First-principles data

optPBE-vdW gives Cu4MnSe4(0 0 1) [I-42m] (22.2 Å thin film) a density of states within about 0.2 eV of the Fermi level of 0.422 states/eV per atom, a spin polarisation near the Fermi level of 84.69 % and a largest spin moment on one atom of 3.356 μB.
rev-vdW-DF2 predicts that a (001) film of Co3PtNi2 (film thickness ~10 Å) has a density of states within about 0.2 eV of the Fermi level of 1.338 states/eV per atom and a largest spin moment on one atom of 1.898 μB.
r²SCAN gives the (100) surface of WZnAl2 [I-4m2] (3.7 Å film) a density of states within about 0.2 eV of the Fermi level of 0.539 states/eV per atom.
GGA-PBEsol gives the (001) surface of Pd5Se4 [P21/c] (10.8 Å film) a density of states within about 0.2 eV of the Fermi level of 0.422 states/eV per atom.
r²SCAN predicts that MnFeGa [I4mm] (remark: doubtful: it relaxed to a cell whose proportions differ from the given one's by over 8%) has a density of states within about 0.2 eV of the Fermi level of 0.337 states/eV per atom, a mean Fermi velocity of 5.904 10⁵ m/s, a spin polarisation near the Fermi level of 5.07 %, a shear modulus (Hill average) of 62.95 GPa, a Young's modulus (Hill average) of 160.5 GPa and an elastic constant C11 of 269.9 GPa.
HSE gives a (100) film of Sc2Te (around 8 angstroms thick, outermost scandium swapped out for hafnium) a density of states within about 0.2 eV of the Fermi level of 0.733 states/eV per atom.
rMS-RPBEl gives Ca2Pd4InSn [P-3m1] a density of states within about 0.2 eV of the Fermi level of 0.467 states/eV per atom.
HSE12s predicts that a (110) film of TmTl (around 11 angstroms thick, outermost thallium swapped out for mercury) has a density of states within about 0.2 eV of the Fermi level of 0.566 states/eV per atom, a spin polarisation near the Fermi level of 8.97 % and a largest spin moment on one atom of 2.165 μB.
r²SCAN+D3(BJ)-ATM+SOC gives the (100) surface of PtB [I4/mmm] (7.6 Å film) a density of states within about 0.2 eV of the Fermi level of 0.422 states/eV per atom.
HSE predicts that Cr3Fe [R-3m] has a density of states within about 0.2 eV of the Fermi level of 0.445 states/eV per atom, a spin polarisation near the Fermi level of 18.61 % and a largest spin moment on one atom of 3.027 μB.
r²SCAN predicts that Zr2MoGe6(0 0 1) [C222] (6.9 Å thin film) (remark: doubtful) has a density of states within about 0.2 eV of the Fermi level of 0.592 states/eV per atom.
HSE gives In6Ga2Bi(1 1 0) [C2/m] (8.5 Å thin film) a density of states within about 0.2 eV of the Fermi level of 0.341 states/eV per atom.
HSE gives Ag2Sn(1 0 0) [I4/mmm] (9.1 Å thin film) a density of states within about 0.2 eV of the Fermi level of 0.260 states/eV per atom.
HSE predicts that BaCu(11-20) [R-3m] (6.6 Å thin film) has a density of states within about 0.2 eV of the Fermi level of 0.573 states/eV per atom.
HSE gives LaCo2Ga5(1 0 0) [Immm] (9.9 Å thin film) a density of states within about 0.2 eV of the Fermi level of 0.456 states/eV per atom.
v2-sregTM gives MgScPt(0 0 1) [Pnma] (12.4 Å thin film) a density of states within about 0.2 eV of the Fermi level of 0.641 states/eV per atom.
HSE12s gives CoPt(1 0 0) [P4/nmm] (10.7 Å thin film) (remark: doubtful: the cells may be in different spin or electronic states, so their differences needn't come from the stated change) a density of states within about 0.2 eV of the Fermi level of 0.295 states/eV per atom, a spin polarisation near the Fermi level of -8.60 % and a largest spin moment on one atom of 2.551 μB.
HSE predicts that Sc3RuCo2Sn3 [P-62m] has a density of states within about 0.2 eV of the Fermi level of 0.424 states/eV per atom and a spin polarisation near the Fermi level of -37.73 %.
r²SCAN+SOC gives the (10-10) surface of Ca3PdGa3Ge2 [P-62m] (6.0 Å film) a density of states within about 0.2 eV of the Fermi level of 0.808 states/eV per atom.
r²SCAN+SOC gives Ta4AlSi(1 0 0) [I422] (9.3 Å thin film) a density of states within about 0.2 eV of the Fermi level of 0.778 states/eV per atom.
r²SCAN gives the (10-10) surface of Ti3Co2Au3 [P-62m] (11.8 Å film) a density of states within about 0.2 eV of the Fermi level of 0.858 states/eV per atom.
HSE gives MgLa2Al(1 1 0) [Fm-3m] (10.8 Å thin film) a density of states within about 0.2 eV of the Fermi level of 0.673 states/eV per atom.
r²SCAN+rVV10 predicts that Ru4Rh3Ni(11-20) [P-6m2] (5.4 Å thin film) has a density of states within about 0.2 eV of the Fermi level of 1.270 states/eV per atom, a spin polarisation near the Fermi level of -12.80 % and a largest spin moment on one atom of 1.006 μB.
r²SCAN+SOC gives HfNb2Sb [Cmcm] a density of states within about 0.2 eV of the Fermi level of 0.619 states/eV per atom.
HSE predicts that YScAgCu [F-43m] has a density of states within about 0.2 eV of the Fermi level of 0.556 states/eV per atom.
r²SCAN gives the (11-20) surface of Mg2BiN [R-3m] (4.9 Å film) (remark: doubtful) a density of states within about 0.2 eV of the Fermi level of 0.313 states/eV per atom.
r²SCAN predicts that Sc2CoSi2(0 1 0) [C2/m] (5.9 Å thin film) has a density of states within about 0.2 eV of the Fermi level of 0.845 states/eV per atom.
vdW-DF3-opt1 predicts that Ca3Sn(0001) [P63/m] (11.0 Å thin film) has a density of states within about 0.2 eV of the Fermi level of 0.711 states/eV per atom.
TM gives the (100) surface of ScMnPt2 [I4/mmm] (4.1 Å film) a density of states within about 0.2 eV of the Fermi level of 0.543 states/eV per atom, a spin polarisation near the Fermi level of -17.56 % and a largest spin moment on one atom of 4.161 μB.
HSE predicts that RhCu5(0 1 0) [C2/m] (5.4 Å thin film) has a density of states within about 0.2 eV of the Fermi level of 0.302 states/eV per atom.
r²SCAN+D3(BJ)-ATM gives Mg3RuRh2Sn3 [P-62m] (remark: doubtful) a density of states within about 0.2 eV of the Fermi level of 0.382 states/eV per atom.
GGA-PBEsol predicts that a (11-20) film of TiZnGa (around 8 angstroms thick, outermost gallium swapped out for lead) has a density of states within about 0.2 eV of the Fermi level of 0.605 states/eV per atom.